Simulation summary

crystal & symmetry & system & method & remark & surface energy σ [J/m^2] \\
\hline
MgCd2S3 & #36 & (010) surface plane, 3.5 Å film & HSE06 & - & 0.3 \\
MgPd3Cu2 & P-3m1 & (10-10) surface, 3.7 Å film & LDA & doubtful: it includes the strain energy of another functional's geometry & 2.3 \\
TiMnSb & Pnma & (010) surface, 7.6 Å film & PBEsol & doubtful & 1.6 \\
Nb3MoRu2 & Cmmm & (100) surface, 8.9 Å film & LDA & doubtful: it includes the strain energy of another functional's geometry & 2.9 \\
BaTeS3 & #62 & (001) surface plane, 22.0 Å film & HSE06 & - & 0.2 \\
MnFeGe & Pmmn & (010) surface, 3.8 Å film & PBEsol & - & 2.1 \\
Hf3Mn2Ag & #123 & (110) surface plane, 8.8 Å film & PBEsol & - & 2.1 \\
Ga4AlN2As3 & #160 & (11-20) surface plane, 3.7 Å film & r2SCAN & doubtful: it includes the strain energy of another functional's geometry & 0.2 \\
RbCuFCl2 & I4/mcm & (100) surface, 14.6 Å film & HSE12s & doubtful: it includes the strain energy of another functional's geometry & 0.2 \\
V4AuAlC2 & #187 & (11-20) surface plane, 7.2 Å film & PBEsol & - & 3.0 \\
α-cristobalite BeF2 & P41212 & (001) surface, 9.9 Å film & PBEsol & - & 0.7 \\
BaI2O6 & #15 & (010) surface plane, 7.9 Å film & vdW-DF-cx & doubtful: it includes the strain energy of another functional's geometry & 0.5 \\
CuPtSb & #64 & (001) surface plane, 12.9 Å film & HSE06 & doubtful: it includes the strain energy of another functional's geometry & 1.2 \\
YSc2CuAl3Ge2 & Amm2 & (010) surface, 5.9 Å film & r2SCAN & - & 1.3 \\
Pt3Pd & #194 & (10-10) surface plane, 9.4 Å film & r²SCAN+D3(BJ)-ATM & - & 1.6 \\
Y3Ni2Si2 & Immm & (010) surface, 8.1 Å film & PBEsol & - & 1.6 \\
Mn5ZnGa4 & #123 & (110) surface plane, 7.6 Å film & HSE06 & doubtful: it includes the strain energy of another functional's geometry & 0.8 \\
Lu2Si2O7 & #14 & (010) surface plane, 15.9 Å film & PBEsol & - & 1.1 \\
La3Pt3Ni & #44 & (100) surface plane, 10.1 Å film & r2SCAN & - & 1.2 \\
FePd5Cu6 & Immm & (001) surface, 17.2 Å film & GAM & doubtful: it includes the strain energy of another functional's geometry & 1.2 \\
Co3Ga2Ge2 & #71 & (100) surface plane, 7.8 Å film & optB88-vdW & doubtful: it includes the strain energy of another functional's geometry & 1.1 \\
RuNi3Cu2 & #156 & (11-20) surface plane, 3.8 Å film & r2SCAN & doubtful & 2.2 \\
Y2NBi & #129 & (100) surface plane, 4.5 Å film & r²SCAN+rVV10 & - & 1.1 \\
Cs2PoAt6 & Fm-3m & (111) surface, 13.8 Å film & optB88-vdW & doubtful: it includes the strain energy of another functional's geometry & 0.2 \\
Sc2NiIn & #123 & (110) surface plane, 11.2 Å film & MS0 & doubtful: it includes the strain energy of another functional's geometry & 1.3 \\
BaCu2In & #194 & (10-10) surface plane, 7.8 Å film & r2SCAN & - & 0.9 \\
L-Mg2NF & - & (110) surface plane, 8.9 Å film & r²SCAN+D3(BJ) & doubtful: it includes the strain energy of another functional's geometry & 2.5 \\
Zr2NbBi & P4/mmm & (110) surface, 15.5 Å film & PBEsol & - & 1.4 \\
Ba2Cu2O3 & #12 & (100) surface plane, 19.4 Å film & r²SCAN+D4 & - & 0.6 \\
TaCo2Al & #225 & (110) surface plane, 8.3 Å film & HSE06 & doubtful: it includes the strain energy of another functional's geometry & 2.8 \\
ScNbSi & #139 & (100) surface plane, 7.7 Å film & HISS & doubtful: it includes the strain energy of another functional's geometry & 2.2 \\
CaMn4Ge6 & #121 & (001) surface plane, 8.7 Å film & r2SCAN & doubtful & 0.8 \\